Simulation summary

DFT-HSE06 gives TlCuAgInCl$_6$ (R3) (remark: doubtful: it includes the strain energy of another functional's geometry) an alloy formation enthalpy from the R-3 parent compounds TlCu$_2$InCl$_6$ and TlAg$_2$InCl$_6$ of 6.725 meV/atom.